With PBEsol, for the best-conducting or the mean polarisation, we obtain for Pd2LaSi2 (space group I4/mmm) (wavelength: 633, thickness: 10) a lowest plasmon energy for the electric field along the most conductive direction or averaged over directions of 13.94 eV.
Calculations on SrGe2P2 (space group P42mc) with DFT (r2SCAN) yield an atomic volume of 24 A^3/atom.